According to PBEsol, LaZr2Ga2 intermetallic (space group No. 139) has a bulk modulus B0 of 85 GPa.
At the PBEsol level, Al5BiAs2Se3 (space group No. 25) shows a bulk modulus B0 of 44 GPa.
According to PBEsol, ScTiNbAu intermetallic (space group No. 99) has a bulk modulus B0 of 124 GPa.
At the rVV10 level, CuPS4 (space group P-1) shows a bulk modulus B0 of 19 GPa.
According to LDA, ordered InP0.5Sb0.5 (space group No. 160) has a bulk modulus B0 of 55 GPa.
At the SOGGA level, ordered In0.75Al0.25P0.5Sb0.5 (space group No. 25) shows a bulk modulus B0 of 58 GPa.
According to PET-MAD-S 1.6 (machine-learned potential), Pb3Si4Ge (space group No. 6) has a bulk modulus B0 of 55 GPa.
According to MACE-MPA-0 (machine-learned potential), NiPt3Si8 (space group Pm-3m) has a bulk modulus B0 of 146 GPa.